{"compound": "wurtzite AlN with B on 16.7% of the cation sites and Y on 16.7% of the cation sites", "system": "stress-free, one quasi-random Al32B8Y8N48 cell", "method": "DFT (PBEsol)", "remark": "the same calculation in r2SCAN+rVV10 missed its lab check", "in-plane optical dielectric constant (perpendicular to c)": 5.43, "extraordinary component of the high-frequency dielectric tensor, E ∥ c": 5.50}
{"compound": "single Cl-for-O substitution in an amorphous oxide with cation composition In:Ga:Zn = 2:1:1", "system": "at an O site originally bonded to Zn at 1.94 Å, In at 2.12 Å, In at 2.14 Å, In at 2.19 Å", "method": "HSE06 hybrid DFT", "remark": "a learned potential made the glass; not checked against measurements; one site in one model; includes a lasting rearrangement of the glass", "reaction energy E_r for occupying the vacant O site from ½Cl2 (charge state going from 0 to +1, electron chemical potential at the CBM, negative if downhill) [eV]": -1.61, "reaction energy E_r for occupying the vacant O site from ½Cl2 (charge state going from +2 to +1, electron chemical potential at the CBM, negative if downhill) [eV]": -1.89}
{"compound": "the gas-phase dissociative ionization e⁻ + Mg(SH)2 → Mg(SH)⁺ + SH + 2 e⁻", "method": "ωB97M-V//ωB97X-D3(BJ)", "remark": "not checked against measurements", "thermochemical threshold at 0 K [eV]": 10.81}
{"compound": "amorphous Al2O3 with 7.2 OH per nm²", "system": "reaction Mo(CO)6 → Mo(CO)5* + CO at a full inhibitor layer of methanesulfonic acid (bound by MeSO3H + OH* → CH3SO3* + H2O; 3.6 per nm²), 1.11 nm² cell", "method": "HSE06-D3(BJ)//r2SCAN+rVV10", "remark": "not checked against measurements; an unconfirmed saddle; one patch of a glass that a learned potential made; the slab has a lower form", "E_TS relative to the separated reactants [eV]": 2.41, "surface reaction barrier starting from the adsorbed state [eV]": 2.96}
{"compound": "Cu2O(100) surface bearing 5.6 bridging OH groups per nm², representing the native oxide of copper", "system": "HfCl4 adsorbed on a full inhibitor layer of butanethiol (bound by BuSH + OH* → C4H9S* + H2O; 5.6 per nm²), 1.43 nm² cell, gas at 10 Pa", "method": "transition-state theory on rev-vdW-DF2//r2SCAN+rVV10", "remark": "not checked against measurements; with estimated vibrations", "common logarithm of the fraction of sites occupied by the intact molecule at equilibrium at 250 °C, disregarding reactions": -10.7}
{"compound": "the gas-phase dissociation RuO2(OH)2 → RuO2(OH) + OH", "method": "CCSD(T)//ωB97X-D3(BJ)", "remark": "not checked against measurements; some of this molecule's thresholds have a large triples correction", "0 K bond dissociation energy [eV]": 2.84}
{"compound": "CH* -> C* + H* on Si-terminated NiSi2(111)", "method": "harmonic transition-state theory on r2SCAN+rVV10//rev-vdW-DF2", "remark": "the same calculation in rev-vdW-DF2 missed its lab check on barriers", "lg(k_fwd/s⁻¹) at 200 °C": -4.9, "lg(k_fwd/s⁻¹) at 300 °C": -1.7, "lg(k_fwd/s⁻¹) at 400 °C": 0.6, "log10 of the reverse reaction rate per site in s⁻¹ at unit coverages and 300 °C": 7.5}
{"compound": "dissociative ionization of gas-phase IrOCl by electron impact to give IrCl⁺ + O + 2e⁻", "method": "r2SCAN-D4//ωB97X-D3(BJ)", "remark": "not checked against measurements", "thermochemical threshold at 0 K [eV]": 14.59}
{"compound": "Ru(0001) surface with a 1/4 ML p(2×2) oxygen adlayer in hcp hollow sites", "system": "surface Ru atom (bonded to 9 Ru, and to Cl of the adsorbate; 1.2 Å below the adsorbate-free surface's top heavy atom; one of 4 alike) beside reacted SnCl4 (split into Cl3Sn (on O and Ru) and Cl (on Ru)), coverage 0.99 per nm²", "method": "r2SCAN ΔSCF on r2SCAN+rVV10 geometries", "remark": "its lab check passed, but had no case like this; other products may be lower", "Fermi-referenced Ru 3d5/2 XPS binding energy calibrated to a single measured peak [eV]": 279.67, "Ru 3d5/2 core-level shift with respect to the substrate line [eV]": -0.32, "Ru 3d5/2 CLS in the initial-state approximation, relative to the substrate peak [eV]": -0.29, "final-state contribution to the Ru 3d5/2 core-level shift relative to the substrate peak [eV]": -0.03}
{"compound": "Si(110) surface with all other surface sites capped by H", "system": "reaction AsCl3(g) → AsCl2* + Cl* (dissociative adsorption) at two bonded surface atoms (bare Si and bare Si), 1.25 nm² cell", "method": "r2SCAN+rVV10", "remark": "not checked against measurements", "pre-reaction adsorption energy, negative when bound [eV]": -0.54, "reaction energy relative to the separated reactants [eV]": -3.14}
{"compound": "interstitial H in amorphous In-Ga-Zn oxide (In:Ga:Zn = 4:2:3)", "system": "168-atom sample no. 5", "method": "r2SCAN meta-GGA", "remark": "a learned potential made the glass; not checked against measurements; the RPA puts such levels lower in energy", "E_CBM − ε(+1/-1) for the lowest-energy site at each q (hydride only at q = -1) [eV]": -1.28}
{"compound": "β-Ga2O3 (010), clean surface", "system": "reaction Ga(acac)3* + 3 H* (on O) → Ga vacancy holding 3 H + Ga(acac)3(g) at a top Ga atom (originally bonded to 3 O), 1.37 nm² cell", "method": "r2SCAN+rVV10", "remark": "not checked against measurements; crowded by its periodic images; the surface is metastable, as it has a lower form", "desorption energy of the etching product [eV]": 4.45}